Simulation summary

Al2SbAs [P-4m2], Ag on Al's site, an ordered alloy by r2SCAN+rVV10 (remark: the spin is unsure) -> number of unpaired electrons in the 0 charge state 0.0, number of unpaired electrons in the -1 charge state 1, number of unpaired electrons in the -2 charge state 0.0, local magnetic moment on the Ag atom in charge state -1, within its PAW sphere 0.09 Bohr magnetons
Al3Lu [#221], additional atom of lutetium, occupying an Al site after displacing its Al atom by r2SCAN + defect scattering theory (remark: not checked against measurements; less reliable, as a host atom has left its site; another form may be the real one) -> dρ_0/dc (c → 0) 28.8 μΩ cm per at.%
Aurivillius-phase SrBi2Ta2O9 [Cmc21], Ce on Sr's site by r2SCAN (remark: the spin is unsure) -> number of unpaired electrons in the +2 charge state 0.0, number of unpaired electrons in the +1 charge state 1, local magnetic moment on the Ce atom in charge state +1, within its PAW sphere 0.93 Bohr magnetons
wz-AlN:Sr,Si with 8.33% Sr and 8.33% Si as percentages of all cation sites, zero stress, single Al40Sr4Si4N48 SQS, lowest-energy unconstrained switching path found, 48 f.u. reversed by LDA (remark: not checked against measurements) -> ferroelectric switching barrier 77.7 meV per formula unit
clean (0001) surface of hexagonal La2O3, surface O atom (bonded to 4 La; 0.9 Å below the adsorbate-free surface's top heavy atom; one of 3 alike) beside reacted hexafluorobutadiene (split into 3 × F (on La) and C4F3 (on La and O)), θ = 0.83 nm⁻² by HSE06 ΔSCF on r2SCAN+rVV10 geometries (remark: its lab check passed, but had no case like this; the substrate's O line converged slowly; other products may be lower; a little less sure, as it converged slowly) -> O 1s BE shift from the substrate signal 0.11 eV
Si3N4 on (001)-oriented Si, N vacancy (charge +1; 1.6 Å into the amorphous Si3N4 from the interface; nearest its centre are Si at 1.4 Å, Si at 1.5 Å and N at 2.4 Å) in a stack by PBEsol on HSE06 geometries (remark: atoms' shifts narrowly missed their lab check; one small model of the interface) -> Si 2p ΔBE due to the defect (initial state, single atom, r = 1.4 Å from the defect centre) 0.28 eV, Si 2p ΔBE due to the defect (initial state, single atom, r = 1.5 Å from the defect centre) 0.45 eV, initial-state N 1s BE shift due to the defect for the atom with the lower of 2 distinct values 2.4 Å from its center -0.08 eV, initial-state ΔBE(N 1s) due to the defect (single atom, higher ΔBE of 2 site types 2.4 Å from defect center) 0.58 eV, N 1s ΔBE due to the defect (initial state, single atom, r = 2.5 Å from the defect centre) 0.50 eV, Si 2p ΔBE due to the defect (initial state, single atom, r = 2.7 Å from the defect centre) 0.55 eV
zinc-blende Si0.5Ge0.5, interstitial zinc atom, an ordered alloy, charge +1, spin 1/2, about Td symmetry, nucleus: Ge with 4 Si at 2.40 to 2.41 Å, 4.9 Å from the atom with the most spin, mean of 4 alike by DD-PBE0 on HSE06 geometries (remark: the isotropic part lacks core polarization) -> a_iso(⁷³Ge) -27.1 MHz, ⁷³Ge axial hyperfine parameter b (defined by A∥ = a + 2b) -1.91 MHz
amorphous indium zinc oxide with an atomic In:Zn ratio of 1:1, O atom (bonded to 3 In and 1 Zn; 3.89 Å from the defect) at an O vacancy holding one H (charge +1; as H on metal; the missing O was bonded to 1 In and 3 Zn; nearest metals Zn at 2.0 Å, In at 2.2 Å, Zn at 2.3 Å, In at 3.0 Å and Zn at 3.1 Å) by LAK on r2SCAN geometries (remark: such values missed their lab check; a learned potential made the glass; includes a lasting rearrangement of the glass) -> ¹⁷O C_Q -2.69 MHz
amorphous HfO2 on amorphous SiO2, Hf atom (bonded to 5 O at 1.95 to 2.42 Å and 1 F at 2.17 Å; bonded to the added F; 0.7 Å into the amorphous HfO2 from the interface) at an O vacancy with added F (charge +1; 1.2 Å into the amorphous HfO2 from the interface) in a stack by HSE06 ΔSCF (remark: atoms' shifts narrowly missed their lab check; one small model of the interface; includes a wider rearrangement of the stack; the frozen core made Hf's shifts 21% too large in test molecules) -> ΔEB(Hf 4f) relative to the same atom in the defect-free system 0.56 eV
stibnite antimony trisulfide [#62], zinc substitutional on antimony, 4c site, 6 sulfur neighbours, average distance 2.84 Å, chemical potentials fixed at the pure-element values by r2SCAN+rVV10 with HSE06 band edges (remark: not checked against measurements) -> midgap formation energy -0.42 eV, equilibrium charge state for a mid-gap Fermi level -1 e
gas-phase dissociation NbCl5(PMe3)⁺ → NbCl5 + PMe3⁺ by ωB97M-V//ωB97X-D3(BJ) (remark: not checked against measurements) -> E_diss at 0 K 0.35 eV
hydrolytic cleavage in water of the silicon–bromine bond on a halogen-etched silicon surface modeled as a Si(SiH3)3–Br cluster, model with 2 extra explicit waters, reacting associatively in pure water by PBE0-D3(BJ)/SMD//B3LYP-D4 (remark: this method missed its lab check; the change with temperature is unreliable; rough, as its top isn't a saddle) -> log10 of the pseudo-first-order Eyring rate constant per bond in s⁻¹ at 80 °C in pure water 7.7, log10 of the pseudo-first-order Eyring rate constant per bond in s⁻¹ at 160 °C in pure water 7.3